Calculated properties

Compound; Space group; Case; Method; Result; experiment
Janus SSeSn; -; -; optB88-vdW; frequency of the lowest Γ-point optical mode (negative values denote imaginary frequencies) 134.2 cm^-1; -
NbSiTa; P3m1; -; PET-OMAD-S (machine-learned potential); frequency of the lowest Γ-point optical mode (negative values denote imaginary frequencies) 152.6 cm^-1; -
Mg2SSe; R-3m; -; PBEsol+D3(BJ); frequency of the lowest Γ-point optical mode (negative values denote imaginary frequencies) 148.5 cm^-1; -
CaFeH6Mg; F-43m; +1.5% (110) biaxial strain; DFT-PBE; frequency of the lowest Γ-point optical mode (negative values denote imaginary frequencies) 169.1 cm^-1; -
AlInN3Sc; Cm; -; PET-OMAD-S (machine-learned potential); frequency of the lowest Γ-point optical mode (negative values denote imaginary frequencies) 67.28 cm^-1; -
epsilon-FeSi; P213; uniaxially strained by -4.5% along [111], zero transverse strain; SevenNet-0 (machine-learned potential); frequency of the lowest Γ-point optical mode (negative values denote imaginary frequencies) 124.1 cm^-1; -
AgOSY; I-4m2; pressure: 2 GPa; DFT-PBE; frequency of the lowest Γ-point optical mode (negative values denote imaginary frequencies) -243.9 cm^-1; -
CN4Nb2Ti3; R3m; -; PET-OMAD-S (machine-learned potential); frequency of the lowest Γ-point optical mode (negative values denote imaginary frequencies) 112.1 cm^-1; -
Al2NP; P3m1; +1% biaxial strain in the (0001) plane; DFT-PBEsol; frequency of the lowest Γ-point optical mode (negative values denote imaginary frequencies) 143.9 cm^-1; -
GeSeSnTe; Pmm2; -; PET-MAD-S 1.6 (machine-learned potential); frequency of the lowest Γ-point optical mode (negative values denote imaginary frequencies) -27.69 cm^-1; -
MoSi6W2; C222; +2.4% biaxial strain parallel to (100), zero out-of-plane strain; DFT-r2SCAN; frequency of the lowest Γ-point optical mode (negative values denote imaginary frequencies) 146.0 cm^-1; -
GaInS2; R3m; -; PBEsol+D3(BJ); frequency of the lowest Γ-point optical mode (negative values denote imaginary frequencies) 56.87 cm^-1; -
Li2CO3; C2/c; -; DFT-PBE; "frequency of the lowest Γ-point optical mode (negative values denote imaginary frequencies) -166.6 cm^-1; relative permittivity εr (electronic contribution, averaged over directions) 2.648; directionally averaged long-wavelength refractive index 1.627"; refractive index 1.43 (monoclinic, at 589 nm, lower of two listed values)
HfV2TaN4; P3m1; -; PET-OMAD-S (machine-learned potential); frequency of the lowest Γ-point optical mode (negative values denote imaginary frequencies) 50.68 cm^-1; -
PtSnTe4; C2/m; -; optB88-vdW; frequency of the lowest Γ-point optical mode (negative values denote imaginary frequencies) 54.99 cm^-1; -
MnPtGa; F-43m; on the lattice of MnPtSb; DFT-PBEsol; frequency of the lowest Γ-point optical mode (negative values denote imaginary frequencies) 120.3 cm^-1; -
Al2As2Ba3Hf3; P-4m2; -; SevenNet-l3i5 (machine-learned potential); frequency of the lowest Γ-point optical mode (negative values denote imaginary frequencies) -61.85 cm^-1; -
C8Si7Sn; P3m1; -; GFN1-xTB (tight binding); frequency of the lowest Γ-point optical mode (negative values denote imaginary frequencies) 67.97 cm^-1; -
K2O4W; C2/m; +1.6% biaxial strain parallel to (001), zero out-of-plane strain; PET-OMAD-S (machine-learned potential); frequency of the lowest Γ-point optical mode (negative values denote imaginary frequencies) 22.66 cm^-1; -
cubic perovskite AlLaO3; -; ε_[110] = -1%, uniaxial; PET-OMAD-S (machine-learned potential); frequency of the lowest Γ-point optical mode (negative values denote imaginary frequencies) 97.50 cm^-1; -
LaLuO6Sc2; R32; -; SevenNet-0 (machine-learned potential); frequency of the lowest Γ-point optical mode (negative values denote imaginary frequencies) -158.3 cm^-1; -
GeO4Zr; I-4m2; -; PBEsol+D3(BJ)-ATM; frequency of the lowest Γ-point optical mode (negative values denote imaginary frequencies) 156.0 cm^-1; -
ScSbSe2Te; R3m; -; PBE+D3(BJ); frequency of the lowest Γ-point optical mode (negative values denote imaginary frequencies) 52.15 cm^-1; -
Mo2N3Ta; P-6m2; -; PET-OMat-S (machine-learned potential); frequency of the lowest Γ-point optical mode (negative values denote imaginary frequencies) 83.69 cm^-1; -